Simulation summary

compound	space group	functional	result	measured
La-Pd-In-Al compound La$_2$Pd$_4$InAl	#164	DFT (r2SCAN)	B$_0$ 88 GPa	-
strontium bismuth oxide (SrBi$_5$O$_9$)	#1	r2SCAN+rVV10	Bi–O nearest-neighbor distance 2.04 Å; Sr–O nearest-neighbor distance 2.47 Å	-
LiSr2YTe4	P2/m	r2SCAN+rVV10	hull distance 47 meV atom⁻¹; energy of cohesion 4.22 eV/atom; mass density 4.97 g/cm3; DFT+SOC formation energy -1.731 eV/atom	-
La-Pd-Al compound LaPdAl	#57	DFT (r2SCAN)	average La Bader charge 1.28 e; average Pd Bader charge -1.84 e; average Al Bader charge 0.56 e	-
Ta-V-In compound Ta$_3$V$_8$In	#156	DFT (r2SCAN)	V–V nearest-neighbor distance 2.47 Å; Ta–V nearest-neighbor distance 2.89 Å; V–In nearest-neighbor distance 2.97 Å	-
Zn2InGa	Cmcm	DFT (r2SCAN)	enthalpy of formation 0.1 eV/atom	-
As$_5$Cs$_3$O$_9$	#157	DFT (r2SCAN)	calculated E$_g$ 3.7 eV	-
Tl4GeSe4	C2/c	r2SCAN+rVV10	calculated direct gap E$_g$^dir 1.24 eV; bandgap calculated with spin–orbit coupling (SOC) 1.13 eV	Tl4GeSe4 (monoclinic): band gap = 1.6 eV
titanium gallium arsenide (Ti$_4$GaAs)	#124	DFT (r2SCAN)	Fermi-level density of states 0.47 per eV per atom	-
Sr2Pt5Ge4	Fmmm	DFT (r2SCAN)	density of states at the Fermi energy including spin-orbit interaction 0.45 per eV per atom	-
Ba-Au-In compound Ba$_2$Au$_3$In$_5$	#72	DFT (r2SCAN)	density of states at the Fermi energy including spin-orbit interaction 0.50 per eV per atom	-
bismuth gold oxide (Bi$_4$Au$_3$O$_{12}$)	#204	DFT (r2SCAN)	average Bi Bader charge 2.19 e; average Au Bader charge 1.21 e; average O Bader charge -1.03 e	-